Computed values

Task: estimate the PET-OMat-S (machine-learned potential) result for a Ge substitutional on Al in AlN (1 in every 18 substituted).
Answer: substitution energy 3.16 eV

Task: estimate the PBE result for Y substituting for Hf in HfTiSi4 (P-1) (1 in 6).
Answer: substitution energy 0.48 eV

Task: estimate the PBE result for V substituting for Cr in Mo3CrN4 (P-3m1) (1 in 4) (remark: doubtful).
Answer: substitution energy -1.32 eV

Q: What does SevenNet-l3i5 (machine-learned potential) give for a Sc substitutional on Zr in ZrNi4Zn (#216) (1 in every 4 substituted)?
A: The substitution energy is -0.17 eV.